Compound, Case, Functional, Remark, Result
"bare NiSi(010), in the setting Pnma, whose b is the shortest axis", "Al atom (in CH3Al; bonded to C, and to Ni and 2 Si of the surface) of reacted AlHMe2 (split into CH4Al (on Ni and Si) and CH3 (on Si)), coverage 0.89 per nm²", r²SCAN+rVV10, "the thin slab distorts; the surface is metastable, as it has a lower form; other products may be lower", bond length Al-C 1.96 Å; bond length Al-Ni (to the surface) 2.54 Å; shortest bond length Al-Si (to the surface) 2.54 Å; longest bond length Al-Si (to the surface) 2.60 Å; height above the adsorbate-free surface's top heavy atom 1.5 Å
solid Gd(iPr-guan)3, "molecular crystal, space group P-1, 2 formula units per primitive cell", PBE0-D4//rev-vdW-DF2, the same calculation in rev-vdW-DF2 missed its lab check on differences between like compounds, static sublimation energy (no vibrations) 120.2 kJ/mol; sublimation enthalpy at 298 K 116.8 kJ/mol; D4 dispersion part of the static sublimation energy 154.6 kJ/mol